Computed values

## Pt8Sr2Sb5P7 [#1]
TPSS results
remark: doubtful: it includes the strain energy of another functional's geometry
formation energy per atom: -0.60 eV per atom

## NaGeP [#186]
LDA results
remark: doubtful: it includes the strain energy of another functional's geometry
formation energy per atom: -0.30 eV per atom

## NiBaGe [#64]
r2SCAN results
formation energy per atom: -0.54 eV per atom

## VTaNb2Ge4Sb4 [#107]
HSE06 results
remark: doubtful: it includes the strain energy of another functional's geometry
formation energy per atom: -0.35 eV per atom

## Pb4SSe3 [#12]
PET-MAD-S 1.6 (machine-learned potential) results
formation energy per atom: -0.69 eV per atom

## Cd2ZnCuSc3Si2 [#38]
PBEsol results
formation energy per atom: -0.53 eV per atom

## Sc2Fe2CSn2 [#12]
HSE06 results
remark: doubtful: it includes the strain energy of another functional's geometry
formation energy per atom: -0.39 eV per atom

## Zn3Hg2Se5 [#44]
r2SCAN+SOC results
remark: doubtful: it includes the strain energy of another functional's geometry
formation energy per atom: -0.61 eV per atom

## MoTaS4 [#7], two-dimensional (2D) nanosheet, number of layers: 1
r2SCAN+SOC results
remark: doubtful: it includes the strain energy of another functional's geometry
formation energy per atom: -1.08 eV per atom

## Ta2Ga2O2BrCl7 [P1]
SevenNet-l3i5 (machine-learned potential) results
remark: doubtful: it includes the strain energy of another functional's geometry
formation energy per atom: -1.47 eV per atom

## Ti3Nb3C2 [Pmm2]
HSE06 results
remark: doubtful: it includes the strain energy of another functional's geometry
formation energy per atom: -0.46 eV per atom

## GaRhIr5Mo [#47]
OFR2 results
formation energy per atom: -0.29 eV per atom

## Sn2TeS6 [P-31m]
PET-OMat-S+D3(BJ) (machine-learned potential) results
formation energy per atom: -0.38 eV per atom

## V5Mo4 [I4/mmm]
r2SCAN+D3(BJ)-ATM results
formation energy per atom: -0.10 eV per atom

## Pt3IrEu2 [#166]
MACE-MPA-0 (machine-learned potential) results
formation energy per atom: -0.84 eV per atom

## ReVW2S8 [#44]
r2SCAN+D3(BJ) results
formation energy per atom: -0.99 eV per atom

## Mo2VTaS6Se2 [#6]
SOGGA11 results
remark: doubtful: it includes the strain energy of another functional's geometry
formation energy per atom: -0.81 eV per atom

## Hf4SbAs2P [#187]
r2SCAN+rVV10 results
remark: doubtful: it includes the strain energy of another functional's geometry
formation energy per atom: -1.08 eV per atom

## Sr2Pt3Zn6 [P-62m]
r2SCAN results
formation energy per atom: -0.55 eV per atom

## Hf5Te4 [#87]
r2SCAN+D3(BJ) results
formation energy per atom: -0.75 eV per atom

## Al3Ga2BSb2As4 [#8]
r2SCAN results
formation energy per atom: -0.22 eV per atom

## Ni15Fe4Mn [#123]
PBEsol results
formation energy per atom: -0.09 eV per atom

## Cu2RuBr6 [R-3]
rev-vdW-DF2 results
formation energy per atom: -0.53 eV per atom

## MoTa2Zr2C5 [#44]
PET-OMat-S (machine-learned potential) results
formation energy per atom: -0.62 eV per atom